compound; space group; case; method; remark; volume per atom [Å3/atom]
PbHg3ZnTe5; R3m, No. 160; -; hybrid DFT (HSE06); -; 36.3
CsK2RbAu2P2; Pm, No. 6; +2% isotropic strain within the (001) plane; DFT (r2SCAN); -; 31.5
Na3WO3F3; R3; +2.4% uniaxial strain along [0001]; DFT (r2SCAN); -; 13.3
PdNi2Ga; P4/mmm, No. 123; -1.6% isotropic strain within the (110) plane; hybrid DFT (HSE06); doubtful: it relaxed to a cell whose proportions differ from the given one's by over 8%; 12.7